Calculated properties

Calculations on the neutral Al(Pd) defect (next to 4 Pd and 8 Pt) in Pt4Pd3Al (I4/mmm) (pure-element reservoirs, 32-atom supercell) with hybrid DFT (HSE06) (remark: doubtful: it includes the strain energy of another functional's geometry) yield an energy of formation of -2.87 eV.